Simulation summary

Within r2SCAN+rVV10, Tl2ZnTe2 (space group Ibam, No. 72) is found to have a calculated band gap of 0.53 eV. Within DFT-HSE06, Mo2Te3Se (space group P63/mmc) is found to have a calculated band gap of 1.19 eV.